In2GaAlO6 (Cm), -0.5% biaxial strain in the (010) plane | PBEsol | volume: 11.5 Å³ per atom
Zr2Ag2Tl3Sn (Fmmm, #69) | HSE06 | volume: 21.6 Å³ per atom